ωB97X-D3(BJ) gives the exit-channel complex of the gas-phase ligand exchange ZrCl4 + Al(N(CH3)2)3 → Zr(N(CH3)2)Cl3 + Al(N(CH3)2)2Cl (spin-zero state) a Al-Cl distance (bond that the reaction forms) of 2.13 Å and a Al-Cl Mayer bond order (bond that the reaction forms) of 1.16.